Calculated properties

formula & symmetry & system & functional & result \\
\hline
GdInI6 & C2 & - & r2SCAN+rVV10 & magnetic moment per atom 0.88 Bohr magnetons per atom \\
magnesium nickel phosphide Mg$_{2}$Ni$_{3}$P & R$\bar{3}$m & (0001) face, top layer half a plane of P, then Mg & r2SCAN & change in distance of the outermost P atoms from the slab midplane on relaxation -0.18 Å \\